crystal, system, theory, remark, initial-state O 1s binding-energy shift (relative to its element's mean in the defect-free film) [eV], initial-state O 1s binding-energy shift (relative to the same atom without the defect) [eV]
amorphous InGaZnO4 cooled from the melt at 3 K/ps, "O atom (bonded to 1 In, 1 Ga and 1 Zn; 2.96 Å from the defect) at interstitial H (charge +1; as a hydroxyl; nearest metals Zn at 2.4 Å, In at 2.6 Å, In at 2.7 Å, In at 2.8 Å and In at 2.8 Å)", r2SCAN, "not checked against measurements; a learned potential made the glass; without the cell's charged background, about 0.2 eV higher per unit of positive charge; with the core hole its sign may differ", -0.22, -0.18